PW91 run on PbSi4C5 (R3m, rhombohedral) finished: electron effective mass = 0.38 m_e
r2SCAN run on SnZnS2 (P4/mmm, tetragonal) finished: density = 5.072 g/cm³, mean distance to the nearest neighbour = 2.718 Å, lattice constant a = 3.867 Å, lattice constant c = 5.435 Å, mean distance from the Zn site to its 6 nearest neighbours = 2.729 Å
LAK run on WSSe, sheet (remark: doubtful) finished: ionization potential = 6.01 eV
PBEsol run on NbWSi4 (P21/m), +1.2% biaxial strain in the (001) plane finished: longest distance from W to its first shell of neighbours = 2.693 Å, strain normal to the (001) plane = -0.338 %
PBE run on Ta2WN3 (P-6), -0.75% uniaxial strain along [0001] finished: calculated band gap = 0.00 eV
r2SCAN run on Hf2ZrTiO8 (C222), -0.8% uniaxial strain along [001] finished: longest distance from Ti to its first shell of neighbours = 2.043 Å, mean transverse strain = 0.337 %
GW (G₀W₀@PBE) run on RbCl (Fm-3m), on the lattice of KCl finished: calculated smallest direct gap = 8.227 eV [experiment: unstrained RbCl (NaCl type, Fm-3m): band gap 8.2 eV]
EAM (force field) run on L12 PtAu3 (Pm-3m), -0.5% uniaxial strain along [111] finished: volume = 17.2 Å³/atom
PET-OMAD-S (machine-learned potential) run on WMoGe2Si2 (Cmmm) finished: volume = 14.1 Å³/atom
PBE+D3 run on Mg3Al2O6 (R3m, rhombohedral), +1.6% biaxial strain in the (0001) plane, other dimensions held (remark: doubtful) finished: hole mass (harmonic mean over directions) = 2.529 m_e
PBE run on TiGe (P6_3/mmc, hexagonal) finished: volume = 21.8 Å³/atom
PBEsol run on HfTi3O8 (Cmmm, orthorhombic), -1.5% biaxial strain in the (010) plane (remark: doubtful) finished: energy relative to the unstrained cell = 10.41 meV/atom